Within r2SCAN+rVV10, TlIn$_{2}$PuI$_{6}$ [R3] is found to have an electron effective mass of 30.00 electron masses.
Na$_{3}$Dy$_{2}$BiTe$_{6}$ [C2/m] was studied in r2SCAN+rVV10, where its electron effective mass equals 0.78 electron masses.
Within r2SCAN+rVV10, C6H8Cl8N4Pt [Pnnm] is found to have an electron effective mass of 2.90 electron masses.
Within r2SCAN+rVV10, C14H14MnN10 [P-1] is found to have an electron effective mass of 13.00 electron masses.
Within DFT (r2SCAN), Ba2Si3O8 [P21] is found to have an electron effective mass of 0.48 electron masses.
Cs$_{2}$NaCrBr$_{6}$ [P$\bar{3}$m1] was studied in r2SCAN+U+rVV10, where its electron effective mass equals 3.10 electron masses.
AcSeS [P2$_{1}$/c] was studied in r2SCAN+rVV10, where its electron effective mass equals 0.38 electron masses.
Within r2SCAN+rVV10, C15H18O4S [P-1] is found to have an electron effective mass of 26.00 electron masses.